Calculated properties

| compound | symmetry | functional | calculated VBM–CBM gap [eV] |
|---|---|---|---|
| CuZn2GaTe4 | I-4, #82 | HSE | 1.5 |
| Ce3Cu4Si4 | Immm | r²SCAN | 0.0 |
| LiSbF6 | R-3, #148 | HSE | 7.7 |
| Ag2Ga2SeS3 | C2 | DD-RSH-CAM with spin-orbit coupling | 2.5 |